melt-quenched amorphous Ta₂O₅–Bi₂O₃–ZnO–TiO₂ (49.6 mol% Ta₂O₅, 21.4 mol% Bi₂O₃, 15.4 mol% ZnO, 13.7 mol% TiO₂) / r2SCAN+rVV10 (remark: a learned potential made the glass) / specific heat capacity in the harmonic approximation at 500 K: 0.341 J g⁻¹ K⁻¹ / specific heat capacity in the harmonic approximation at 600 K: 0.353 J g⁻¹ K⁻¹
melt-quenched amorphous Nb₂O₅–Ta₂O₅–TiO₂ (30.8 mol% Nb₂O₅, 23.1 mol% Ta₂O₅, 46.2 mol% TiO₂) / r2SCAN+rVV10 (remark: a learned potential made the glass) / specific heat capacity in the harmonic approximation at 500 K: 0.512 J g⁻¹ K⁻¹ / specific heat capacity in the harmonic approximation at 600 K: 0.531 J g⁻¹ K⁻¹
melt-quenched amorphous La₂O₃–SiO₂ (41.8 mol% La₂O₃, 58.2 mol% SiO₂) / r2SCAN+rVV10 (remark: a learned potential made the glass) / specific heat capacity in the harmonic approximation at 100 K: 0.192 J g⁻¹ K⁻¹ / specific heat capacity in the harmonic approximation at 150 K: 0.271 J g⁻¹ K⁻¹ / specific heat capacity in the harmonic approximation at 200 K: 0.329 J g⁻¹ K⁻¹ / specific heat capacity in the harmonic approximation at 250 K: 0.373 J g⁻¹ K⁻¹ / specific heat capacity in the harmonic approximation at room temperature: 0.407 J g⁻¹ K⁻¹ / specific heat capacity in the harmonic approximation at 400 K: 0.455 J g⁻¹ K⁻¹
melt-quenched amorphous Zr₀.₈₅Ba₀.₁₅O₁.₃₅N₀.₃₄ / r2SCAN+rVV10 (remark: a learned potential made the glass) / specific heat capacity in the harmonic approximation at 100 K: 0.173 J g⁻¹ K⁻¹ / specific heat capacity in the harmonic approximation at 150 K: 0.263 J g⁻¹ K⁻¹ / specific heat capacity in the harmonic approximation at 200 K: 0.331 J g⁻¹ K⁻¹ / specific heat capacity in the harmonic approximation at 250 K: 0.381 J g⁻¹ K⁻¹ / specific heat capacity in the harmonic approximation at room temperature: 0.416 J g⁻¹ K⁻¹ / specific heat capacity in the harmonic approximation at 400 K: 0.460 J g⁻¹ K⁻¹
melt-quenched amorphous La₂O₃–SrO–ZrO₂–TiO₂ (38.9 mol% La₂O₃, 26.4 mol% SrO, 23.6 mol% ZrO₂, 11.1 mol% TiO₂) / r2SCAN+rVV10 (remark: a learned potential made the glass) / specific heat capacity in the harmonic approximation at 100 K: 0.188 J g⁻¹ K⁻¹ / specific heat capacity in the harmonic approximation at 150 K: 0.266 J g⁻¹ K⁻¹ / specific heat capacity in the harmonic approximation at 200 K: 0.319 J g⁻¹ K⁻¹ / specific heat capacity in the harmonic approximation at 250 K: 0.355 J g⁻¹ K⁻¹ / specific heat capacity in the harmonic approximation at room temperature: 0.380 J g⁻¹ K⁻¹ / specific heat capacity in the harmonic approximation at 400 K: 0.409 J g⁻¹ K⁻¹
melt-quenched amorphous C₅₄Si₄₆ (2.598 g/cc) / r2SCAN+rVV10 (remark: a learned potential made the glass; the glass is under strong stress) / specific heat capacity in the harmonic approximation at 100 K: 0.167 J g⁻¹ K⁻¹ / specific heat capacity in the harmonic approximation at 150 K: 0.344 J g⁻¹ K⁻¹ / specific heat capacity in the harmonic approximation at 200 K: 0.514 J g⁻¹ K⁻¹ / specific heat capacity in the harmonic approximation at 250 K: 0.658 J g⁻¹ K⁻¹ / specific heat capacity in the harmonic approximation at room temperature: 0.774 J g⁻¹ K⁻¹ / specific heat capacity in the harmonic approximation at 400 K: 0.936 J g⁻¹ K⁻¹
amorphous Fe46B31Co13Ti10 / r2SCAN (remark: a learned potential made the glass) / specific heat capacity in the harmonic approximation at 100 K: 0.230 J g⁻¹ K⁻¹ / specific heat capacity in the harmonic approximation at 150 K: 0.338 J g⁻¹ K⁻¹ / specific heat capacity in the harmonic approximation at 200 K: 0.410 J g⁻¹ K⁻¹ / specific heat capacity in the harmonic approximation at 250 K: 0.458 J g⁻¹ K⁻¹ / specific heat capacity in the harmonic approximation at room temperature: 0.491 J g⁻¹ K⁻¹ / specific heat capacity in the harmonic approximation at 400 K: 0.532 J g⁻¹ K⁻¹
melt-quenched amorphous SnO₂-In₂O₃-Ga₂O₃ (molar ratio 76.5:13:10.5) / r2SCAN+rVV10 (remark: a learned potential made the glass) / specific heat capacity in the harmonic approximation at 100 K: 0.161 J g⁻¹ K⁻¹ / specific heat capacity in the harmonic approximation at 150 K: 0.240 J g⁻¹ K⁻¹ / specific heat capacity in the harmonic approximation at 200 K: 0.302 J g⁻¹ K⁻¹ / specific heat capacity in the harmonic approximation at 250 K: 0.349 J g⁻¹ K⁻¹ / specific heat capacity in the harmonic approximation at room temperature: 0.384 J g⁻¹ K⁻¹ / specific heat capacity in the harmonic approximation at 400 K: 0.428 J g⁻¹ K⁻¹
melt-quenched amorphous Hf₀.₄Si₀.₃₄Al₀.₂₆O₀.₇₅N₀.₇₅ / r2SCAN+rVV10 (remark: a learned potential made the glass) / specific heat capacity in the harmonic approximation at 100 K: 0.132 J g⁻¹ K⁻¹ / specific heat capacity in the harmonic approximation at 150 K: 0.208 J g⁻¹ K⁻¹ / specific heat capacity in the harmonic approximation at 200 K: 0.274 J g⁻¹ K⁻¹ / specific heat capacity in the harmonic approximation at 250 K: 0.328 J g⁻¹ K⁻¹ / specific heat capacity in the harmonic approximation at room temperature: 0.371 J g⁻¹ K⁻¹ / specific heat capacity in the harmonic approximation at 400 K: 0.432 J g⁻¹ K⁻¹
amorphous Ta59Lu22Si19 oxide / r2SCAN+rVV10 (remark: a learned potential made the glass) / specific heat capacity in the harmonic approximation at 500 K: 0.370 J g⁻¹ K⁻¹ / specific heat capacity in the harmonic approximation at 600 K: 0.385 J g⁻¹ K⁻¹
melt-quenched amorphous Si₀.₆₉B₀.₃₁O₁.₄₆N₀.₂₆ / r2SCAN+rVV10 (remark: a learned potential made the glass; the cells have voids) / specific heat capacity in the harmonic approximation at 100 K: 0.266 J g⁻¹ K⁻¹ / specific heat capacity in the harmonic approximation at 150 K: 0.416 J g⁻¹ K⁻¹ / specific heat capacity in the harmonic approximation at 200 K: 0.548 J g⁻¹ K⁻¹ / specific heat capacity in the harmonic approximation at 250 K: 0.663 J g⁻¹ K⁻¹ / specific heat capacity in the harmonic approximation at room temperature: 0.762 J g⁻¹ K⁻¹ / specific heat capacity in the harmonic approximation at 400 K: 0.918 J g⁻¹ K⁻¹
amorphous Ta80Bi20 oxide / r2SCAN+rVV10 (remark: a learned potential made the glass) / specific heat capacity in the harmonic approximation at 500 K: 0.327 J g⁻¹ K⁻¹ / specific heat capacity in the harmonic approximation at 600 K: 0.338 J g⁻¹ K⁻¹
melt-quenched amorphous Ge₅₀Te₃₀Sb₁₀Sn₁₀ / r2SCAN+rVV10 (remark: a learned potential made the glass) / specific heat capacity in the harmonic approximation at 500 K: 0.249 J g⁻¹ K⁻¹ / specific heat capacity in the harmonic approximation at 600 K: 0.250 J g⁻¹ K⁻¹
amorphous Ge2As3Se5 / r2SCAN+rVV10 (remark: a learned potential made the glass) / specific heat capacity in the harmonic approximation at 500 K: 0.319 J g⁻¹ K⁻¹ / specific heat capacity in the harmonic approximation at 600 K: 0.321 J g⁻¹ K⁻¹
melt-quenched amorphous HfO₂–La₂O₃ (95.3 mol% HfO₂, 4.7 mol% La₂O₃) / r2SCAN+rVV10 (remark: a learned potential made the glass) / specific heat capacity in the harmonic approximation at 100 K: 0.118 J g⁻¹ K⁻¹ / specific heat capacity in the harmonic approximation at 150 K: 0.174 J g⁻¹ K⁻¹ / specific heat capacity in the harmonic approximation at 200 K: 0.217 J g⁻¹ K⁻¹ / specific heat capacity in the harmonic approximation at 250 K: 0.250 J g⁻¹ K⁻¹ / specific heat capacity in the harmonic approximation at room temperature: 0.274 J g⁻¹ K⁻¹ / specific heat capacity in the harmonic approximation at 400 K: 0.304 J g⁻¹ K⁻¹
melt-quenched amorphous Ag₁₁Se₆₀S₂₉ (at.%) / r2SCAN+rVV10 (remark: a learned potential made the glass) / specific heat capacity in the harmonic approximation at 100 K: 0.250 J g⁻¹ K⁻¹ / specific heat capacity in the harmonic approximation at 150 K: 0.295 J g⁻¹ K⁻¹ / specific heat capacity in the harmonic approximation at 200 K: 0.319 J g⁻¹ K⁻¹ / specific heat capacity in the harmonic approximation at 250 K: 0.333 J g⁻¹ K⁻¹ / specific heat capacity in the harmonic approximation at room temperature: 0.341 J g⁻¹ K⁻¹ / specific heat capacity in the harmonic approximation at 400 K: 0.350 J g⁻¹ K⁻¹